Computed values

With r2SCAN, we obtain for Ra₂PmSbO₆ (Fm-3m, cubic) a distance to the next valence band of 0.00 eV.
Calculations on Rb₂HfIBr₅ (I4mm, tetragonal) with r2SCAN+rVV10 yield a distance to the next valence band of 0.00 eV.
With r2SCAN, we obtain for KScP2O7 (P21/c) a distance to the next valence band of 0.00 eV.
With r2SCAN, we obtain for CaZnSi2N4 (I-4) a distance to the next valence band of 0.31 eV.
Calculations on Cs₂Ce₂S₅ (Cmce, orthorhombic) with r2SCAN+rVV10 yield a distance to the next valence band of 0.00 eV.
With r2SCAN+rVV10, we obtain for Cs₄CdP₂ (R-3m, rhombohedral) a distance to the next valence band of 0.23 eV.
With r2SCAN, we obtain for Tl₂CaSnO₆ (R3, rhombohedral) a distance to the next valence band of 0.00 eV.
With r2SCAN, we obtain for Li₄ZnH₆ (Cc, monoclinic) a distance to the next valence band of 0.00 eV.
Calculations on K₂Pb₂Ge₂O₇ (P-3, trigonal) with r2SCAN yield a distance to the next valence band of 0.39 eV.
With r2SCAN+rVV10, we obtain for Rb2LiAlBr6 (P-3m1) a distance to the next valence band of 0.16 eV.
Calculations on PtIn6Si2O9 (Fm-3m) with r2SCAN yield a distance to the next valence band of 0.00 eV.
With r2SCAN+rVV10, we obtain for C₂₄H₁₆Mo₃N₄O₉ (C2, monoclinic) a distance to the next valence band of 0.16 eV.